Calculations on a Zn atom (bonded to 4 O; 3.71 Å from the defect) at an O vacancy holding one H (charge +1; as H on metal; the missing O was bonded to 2 In and 2 Zn; nearest metals In at 2.0 Å, Zn at 2.2 Å, Zn at 2.2 Å, In at 2.6 Å and Zn at 3.2 Å) in amorphous InGaZnO4 with r2SCAN (remark: such values missed their lab check; a learned potential made the glass) yield a quadrupole coupling C_Q of ⁶⁷Zn of 35.2 MHz and a field-gradient asymmetry η of 0.54.